Computed values

compound; symmetry; functional; formation energy per atom [eV/atom]
Mg3Ge6Sb8; P4332; r2SCAN+rVV10; -0.1
hexagonal La3AgSiSe7; P6_3, #173; r2SCAN; -1.7